First-principles data

r2SCAN+rVV10 predicts that TlAlPo₂ (space group No. 140) has an average electron effective mass of 0.33 m0. r2SCAN meta-GGA predicts that filled beta-cristobalite-type CsTaN₂ has an average electron effective mass of 0.48 m0. r2SCAN+rVV10 predicts that NaAsTe₂ (space group No. 5) has an average electron effective mass of 0.29 m0. r2SCAN+U predicts that NaPb₂MoF₈ (sodium lead molybdenum fluoride) (space group No. 10) has an average electron effective mass of 0.94 m0. r2SCAN+rVV10 predicts that C₄H₃O₂N₂I (space group No. 4) has an average electron effective mass of 7.80 m0. r2SCAN meta-GGA predicts that Na2NiRh2Se6 (space group C2/m) has an average electron effective mass of 0.67 m0. r2SCAN+rVV10 predicts that Cs₂NaInP₂ (cesium sodium indium phosphide) (space group No. 72) has an average electron effective mass of 0.63 m0. r2SCAN meta-GGA predicts that KMnRuO₆ (potassium manganese ruthenium oxide) (space group No. 149) has an average electron effective mass of 6.00 m0. r2SCAN+rVV10 predicts that RbTlCdSe₂ (rubidium thallium cadmium selenide) (space group No. 12) has an average electron effective mass of 0.59 m0. r2SCAN+U gives RbMnAs₂O₇ (space group No. 2) an average electron effective mass of 1.40 m0. r2SCAN+rVV10 predicts that HNO₃ (space group No. 14) has an average electron effective mass of 4.70 m0. r2SCAN+rVV10 gives C26H20FeN10O4S2 (space group P-1) an average electron effective mass of 15.00 m0. r2SCAN meta-GGA gives LaNiIO6 (space group P312) an average electron effective mass of 0.98 m0. r2SCAN+U gives K₄CoMo₄O₁₅ (potassium cobalt molybdenum oxide) (space group No. 2) an average electron effective mass of 21.00 m0. r2SCAN+rVV10 predicts that Ag₂Se (silver selenide) (space group No. 129) has an average electron effective mass of 0.21 m0. In experiments on Ag2Se (P212121), the electron mass is 0.12 m_e. r2SCAN+U gives Ca3MgMnO6 (space group R-3c) an average electron effective mass of 4.70 m0.